First-principles data

monoclinic HfO2 (space group P21/c), interstitial Ni, in its lowest form at each charge by DD-r2SCAN (remark: the supercell may bias an open shell's anisotropy; not checked against measurements) => lowest principal value of the elastic dipole (positive if it expands the crystal) (charge +1, Fermi level at the valence band top) 2.3 eV, middle principal value of the elastic dipole (positive if it expands the crystal) (charge +1, Fermi level at the valence band top) 8.8 eV, highest principal value of the elastic dipole (positive if it expands the crystal) (charge +1, Fermi level at the valence band top) 11.2 eV
cubic yttrium sesquioxide, Hf_Y–O_i pair, in its lowest form at each charge by HSE06 (remark: the supercell may bias an open shell's anisotropy; unreliable, as a carrier is only weakly bound; not checked against measurements) => lowest principal value of the elastic dipole (positive if it expands the crystal) (charge -2, Fermi level at the valence band top) 1.2 eV, middle principal value of the elastic dipole (positive if it expands the crystal) (charge -2, Fermi level at the valence band top) 4.8 eV, highest principal value of the elastic dipole (positive if it expands the crystal) (charge -2, Fermi level at the valence band top) 5.4 eV
rhombohedral lanthanum aluminium oxide, Co_Al, in its lowest form at each charge by r2SCAN (remark: rough, as the host's stress is far from linear; the supercell may bias an open shell's anisotropy; a doubtful electronic state; not checked against measurements) => lowest principal value of the elastic dipole (positive if it expands the crystal) (charge +1, Fermi level at the valence band top) -0.9 eV, middle principal value of the elastic dipole (positive if it expands the crystal) (charge +1, Fermi level at the valence band top) -0.3 eV, highest principal value of the elastic dipole (positive if it expands the crystal) (charge +1, Fermi level at the valence band top) -0.3 eV
4H-carborundum, Be_Si–Cl_C pair, in its lowest form at each charge by DD-r2SCAN (remark: not checked against measurements) => lowest principal value of the elastic dipole (positive if it expands the crystal) (charge +1, Fermi level at the valence band top) 6.8 eV, middle principal value of the elastic dipole (positive if it expands the crystal) (charge +1, Fermi level at the valence band top) 11.3 eV, highest principal value of the elastic dipole (positive if it expands the crystal) (charge +1, Fermi level at the valence band top) 12.1 eV
hafnon (hafnium(IV) silicate), Y_Hf–H_i pair, in its lowest form at each charge by DD-r2SCAN (remark: the supercell may bias an open shell's anisotropy; not checked against measurements) => lowest principal value of the elastic dipole (positive if it expands the crystal) (charge +1, Fermi level at the valence band top) 15.4 eV, middle principal value of the elastic dipole (positive if it expands the crystal) (charge +1, Fermi level at the valence band top) 16.8 eV, highest principal value of the elastic dipole (positive if it expands the crystal) (charge +1, Fermi level at the valence band top) 18.8 eV
rutile tin(IV) oxide (space group P42/mnm), Pt_Sn, in its lowest form at each charge by DD-r2SCAN (remark: the supercell may bias an open shell's anisotropy; not checked against measurements) => lowest principal value of the elastic dipole (positive if it expands the crystal) (charge +1, Fermi level at the valence band top) -9.0 eV, middle principal value of the elastic dipole (positive if it expands the crystal) (charge +1, Fermi level at the valence band top) -5.6 eV, highest principal value of the elastic dipole (positive if it expands the crystal) (charge +1, Fermi level at the valence band top) -3.8 eV
α-quartz silicon(IV) oxide (space group P3221), C_O–Sn_Si pair, in its lowest form at each charge by r2SCAN (remark: the spin is unsure; not checked against measurements) => lowest principal value of the elastic dipole (positive if it expands the crystal) (charge 0) 1.6 eV, middle principal value of the elastic dipole (positive if it expands the crystal) (charge 0) 4.6 eV, highest principal value of the elastic dipole (positive if it expands the crystal) (charge 0) 10.7 eV
c-elemental silicon, Se_Si–Ni_i pair, in its lowest form at each charge by r2SCAN => lowest principal value of the elastic dipole (positive if it expands the crystal) (charge 0) 1.9 eV, middle principal value of the elastic dipole (positive if it expands the crystal) (charge 0) 2.4 eV, highest principal value of the elastic dipole (positive if it expands the crystal) (charge 0) 8.1 eV
bixbyite diindium trioxide, Te_O, in its lowest form at each charge by HSE06 (remark: not checked against measurements) => lowest principal value of the elastic dipole (positive if it expands the crystal) (charge +2, Fermi level at the valence band top) 19.6 eV, middle principal value of the elastic dipole (positive if it expands the crystal) (charge +2, Fermi level at the valence band top) 23.7 eV, highest principal value of the elastic dipole (positive if it expands the crystal) (charge +2, Fermi level at the valence band top) 33.0 eV
ordered Hf0.5Zr0.5O2 (space group Pc), N_O–Ta_Hf pair, an ordered alloy, in its lowest form at each charge by r2SCAN (remark: not checked against measurements) => lowest principal value of the elastic dipole (positive if it expands the crystal) (charge 0) -3.4 eV, middle principal value of the elastic dipole (positive if it expands the crystal) (charge 0) -1.8 eV, highest principal value of the elastic dipole (positive if it expands the crystal) (charge 0) -1.1 eV
wurtzite AlN (space group P63mc), Ca on Al's site next to interstitial H, in its lowest form at each charge by r2SCAN (remark: not checked against measurements) => lowest principal value of the elastic dipole (positive if it expands the crystal) (charge 0) 15.3 eV, middle principal value of the elastic dipole (positive if it expands the crystal) (charge 0) 19.8 eV, highest principal value of the elastic dipole (positive if it expands the crystal) (charge 0) 19.8 eV
C (space group Fd-3m), S on C's site next to S on C's site, in its lowest form at each charge by HSE06 => lowest principal value of the elastic dipole (positive if it expands the crystal) (charge +1, Fermi level at the valence band top) 28.8 eV, middle principal value of the elastic dipole (positive if it expands the crystal) (charge +1, Fermi level at the valence band top) 31.7 eV, highest principal value of the elastic dipole (positive if it expands the crystal) (charge +1, Fermi level at the valence band top) 73.2 eV
sapphire (aluminum(III) oxide), C_O–Mg_Al pair, in its lowest form at each charge by DD-r2SCAN (remark: the supercell may bias an open shell's anisotropy; not checked against measurements) => lowest principal value of the elastic dipole (positive if it expands the crystal) (charge 0) 8.1 eV, middle principal value of the elastic dipole (positive if it expands the crystal) (charge 0) 14.8 eV, highest principal value of the elastic dipole (positive if it expands the crystal) (charge 0) 25.3 eV
β-gallium sesquioxide, Zn_Ga–Zr_Ga pair, in its lowest form at each charge by DD-r2SCAN (remark: the supercell may bias an open shell's anisotropy; not checked against measurements) => lowest principal value of the elastic dipole (positive if it expands the crystal) (charge +1, Fermi level at the valence band top) 12.4 eV, middle principal value of the elastic dipole (positive if it expands the crystal) (charge +1, Fermi level at the valence band top) 15.8 eV, highest principal value of the elastic dipole (positive if it expands the crystal) (charge +1, Fermi level at the valence band top) 16.5 eV
α-Ti (space group P63/mmc), Mn on Ti's site next to a vacancy of Ti, in the lowest form on its migration path by r2SCAN (remark: a rival form or path lies close; the same calculation in PBEsol missed its lab check) => lowest principal value of the elastic dipole (positive if it expands the crystal) -6.2 eV, middle principal value of the elastic dipole (positive if it expands the crystal) -5.8 eV, highest principal value of the elastic dipole (positive if it expands the crystal) -4.9 eV
zincblende gallium monoarsenide, As_Ga–Mg_Ga pair, in its lowest form at each charge by DD-r2SCAN => lowest principal value of the elastic dipole (positive if it expands the crystal) (charge -1, Fermi level at the valence band top) 4.7 eV, middle principal value of the elastic dipole (positive if it expands the crystal) (charge -1, Fermi level at the valence band top) 9.7 eV, highest principal value of the elastic dipole (positive if it expands the crystal) (charge -1, Fermi level at the valence band top) 10.6 eV
θ-TaN (space group P-6m2), C on N's site next to a vacancy of N, in the lowest form on its migration path by PBEsol (remark: a rival form or path lies close; a doubtful electronic state; not checked against measurements) => lowest principal value of the elastic dipole (positive if it expands the crystal) -0.2 eV, middle principal value of the elastic dipole (positive if it expands the crystal) 1.4 eV, highest principal value of the elastic dipole (positive if it expands the crystal) 5.0 eV
calcium difluoride (space group Fm-3m), La_Ca–La_Ca pair, in its lowest form at each charge by r2SCAN (remark: the spin is unsure; the supercell may bias an open shell's anisotropy; not checked against measurements) => lowest principal value of the elastic dipole (positive if it expands the crystal) (charge 0) 8.7 eV, middle principal value of the elastic dipole (positive if it expands the crystal) (charge 0) 13.1 eV, highest principal value of the elastic dipole (positive if it expands the crystal) (charge 0) 18.8 eV
zincblende gallium monophosphide (space group F-43m), Zn_i, in the lowest form on its migration path by HSE06 (remark: a rival form or path lies close; not checked against measurements) => lowest principal value of the elastic dipole (positive if it expands the crystal) (charge 0) 8.6 eV, middle principal value of the elastic dipole (positive if it expands the crystal) (charge 0) 8.6 eV, highest principal value of the elastic dipole (positive if it expands the crystal) (charge 0) 11.3 eV
A-type lanthanum sesquioxide, Ge_La–N_O pair, in its lowest form at each charge by HSE06 (remark: the supercell may bias an open shell's anisotropy; not checked against measurements) => lowest principal value of the elastic dipole (positive if it expands the crystal) (charge +3, Fermi level at the valence band top) -4.3 eV, middle principal value of the elastic dipole (positive if it expands the crystal) (charge +3, Fermi level at the valence band top) 4.8 eV, highest principal value of the elastic dipole (positive if it expands the crystal) (charge +3, Fermi level at the valence band top) 8.6 eV
zincblende cadmium(II) telluride, V_Te–V_Te pair, in its lowest form at each charge by HSE06 (remark: the pair may not be bound; not checked against measurements) => lowest principal value of the elastic dipole (positive if it expands the crystal) (charge +4, Fermi level at the valence band top) 20.9 eV, middle principal value of the elastic dipole (positive if it expands the crystal) (charge +4, Fermi level at the valence band top) 21.7 eV, highest principal value of the elastic dipole (positive if it expands the crystal) (charge +4, Fermi level at the valence band top) 21.8 eV
Si2N2O (space group Cmc21), Al on Si's site next to Al on Si's site, in its lowest form at each charge by r2SCAN (remark: the supercell may bias an open shell's anisotropy; not checked against measurements) => lowest principal value of the elastic dipole (positive if it expands the crystal) (charge 0) 6.7 eV, middle principal value of the elastic dipole (positive if it expands the crystal) (charge 0) 13.4 eV, highest principal value of the elastic dipole (positive if it expands the crystal) (charge 0) 16.3 eV
monoclinic ZrO2 (space group P21/c), C on O's site next to Ti on Zr's site, in its lowest form at each charge by r2SCAN (remark: not checked against measurements) => lowest principal value of the elastic dipole (positive if it expands the crystal) (charge +4, Fermi level at the valence band top) -0.6 eV, middle principal value of the elastic dipole (positive if it expands the crystal) (charge +4, Fermi level at the valence band top) 14.9 eV, highest principal value of the elastic dipole (positive if it expands the crystal) (charge +4, Fermi level at the valence band top) 18.7 eV
alpha-gallium mononitride, Zn_Ga–F_i pair, in its lowest form at each charge by HSE06 (remark: the pair may not be bound; not checked against measurements) => lowest principal value of the elastic dipole (positive if it expands the crystal) (charge -2, Fermi level at the valence band top) 11.9 eV, middle principal value of the elastic dipole (positive if it expands the crystal) (charge -2, Fermi level at the valence band top) 13.0 eV, highest principal value of the elastic dipole (positive if it expands the crystal) (charge -2, Fermi level at the valence band top) 16.0 eV
c-boron monoarsenide, Mn_i, in the lowest form on its migration path by r2SCAN (remark: not checked against measurements) => lowest principal value of the elastic dipole (positive if it expands the crystal) (charge 0) 7.9 eV, middle principal value of the elastic dipole (positive if it expands the crystal) (charge 0) 7.9 eV, highest principal value of the elastic dipole (positive if it expands the crystal) (charge 0) 12.4 eV
zinc-blende InP (space group F-43m), Sn on In's site next to a vacancy of In, in its lowest form at each charge by r2SCAN => lowest principal value of the elastic dipole (positive if it expands the crystal) (charge -2, Fermi level at the valence band top) -9.6 eV, middle principal value of the elastic dipole (positive if it expands the crystal) (charge -2, Fermi level at the valence band top) -9.4 eV, highest principal value of the elastic dipole (positive if it expands the crystal) (charge -2, Fermi level at the valence band top) -8.8 eV
MgO (space group Fm-3m), interstitial S, in the lowest form on its migration path by r2SCAN (remark: a rival form or path lies close; not checked against measurements) => lowest principal value of the elastic dipole (positive if it expands the crystal) (charge 0) 26.3 eV, middle principal value of the elastic dipole (positive if it expands the crystal) (charge 0) 29.0 eV, highest principal value of the elastic dipole (positive if it expands the crystal) (charge 0) 39.5 eV
W (space group Im-3m), Ni on W's site next to a vacancy of W, in the lowest form on its migration path by PBEsol (remark: this method missed its lab check) => lowest principal value of the elastic dipole (positive if it expands the crystal) -19.5 eV, middle principal value of the elastic dipole (positive if it expands the crystal) -19.2 eV, highest principal value of the elastic dipole (positive if it expands the crystal) -19.2 eV
zincblende boron nitride, C_B–Si_B pair, in its lowest form at each charge by HSE06 (remark: the pair may not be bound; not checked against measurements) => lowest principal value of the elastic dipole (positive if it expands the crystal) (charge +2, Fermi level at the valence band top) 14.0 eV, middle principal value of the elastic dipole (positive if it expands the crystal) (charge +2, Fermi level at the valence band top) 15.0 eV, highest principal value of the elastic dipole (positive if it expands the crystal) (charge +2, Fermi level at the valence band top) 15.8 eV
rutile germanium(IV) oxide, Al_Ge–Si_Ge pair, in its lowest form at each charge by r2SCAN (remark: not checked against measurements) => lowest principal value of the elastic dipole (positive if it expands the crystal) (charge -1, Fermi level at the valence band top) -10.7 eV, middle principal value of the elastic dipole (positive if it expands the crystal) (charge -1, Fermi level at the valence band top) -8.1 eV, highest principal value of the elastic dipole (positive if it expands the crystal) (charge -1, Fermi level at the valence band top) -5.3 eV
zincite (zinc monoxide), S_O–V_O pair, in the lowest form on its migration path by PBEsol (remark: a rival form or path lies close; not checked against measurements) => lowest principal value of the elastic dipole (positive if it expands the crystal) (charge +2, Fermi level at the valence band top) 19.3 eV, middle principal value of the elastic dipole (positive if it expands the crystal) (charge +2, Fermi level at the valence band top) 24.2 eV, highest principal value of the elastic dipole (positive if it expands the crystal) (charge +2, Fermi level at the valence band top) 25.6 eV
zincblende zinc monosulfide (space group F-43m), Cr_Zn, in its lowest form at each charge by DD-r2SCAN (remark: not checked against measurements) => lowest principal value of the elastic dipole (positive if it expands the crystal) (charge +1, Fermi level at the valence band top) 0.4 eV, middle principal value of the elastic dipole (positive if it expands the crystal) (charge +1, Fermi level at the valence band top) 0.8 eV, highest principal value of the elastic dipole (positive if it expands the crystal) (charge +1, Fermi level at the valence band top) 5.0 eV